N-terminated TiN(111) / Hf0.5Zr0.5O2 (001) (monoclinic, space group P21/c) / N-terminated TiN(111) capacitor with shorted electrodes, 8 cation planes thick, ordered alloy, clamped to the polar phase's lattice, twofold axis a along the polar phase's long axis, rock-salt TiN strained to fit the film, abrupt single-domain model by r²SCAN+rVV10 (remark: not checked against measurements; an electrode reconstructed) -> zero-field OOP polarization of the mid-film geometry (ref. cubic fluorite) 0.3 μC/cm², displacement field D in the middle of the film 0.6 μC/cm², through-thickness strain in the middle of the film relative to bulk strained to the same in-plane lattice 0.6 %
ferroelectric Pca2_1 HfO2(111) film sandwiched between Ru(0001) electrodes under short-circuit conditions, 6 cation planes thick, hcp Ru strained to fit the film, abrupt single-domain model, polarization counted from cubic fluorite, with 1/2 F added for each outermost cation at its top interface, polarized away from the top interface by r²SCAN+rVV10 (remark: not checked against measurements) -> zero-field OOP polarization of the mid-film geometry (ref. cubic fluorite) 29.3 μC/cm², displacement field D in the middle of the film 28.6 μC/cm², through-thickness strain in the middle of the film relative to bulk strained to the same in-plane lattice 0.1 %, average out-of-plane polar displacement of cations relative to anions in the bulk 0.17 Å